1. LuNbO₄ (lutetium niobium oxide) (No. 141), at the lattice parameters of DyNbO₄: DFT-HSE06 calculated band gap 5.6 eV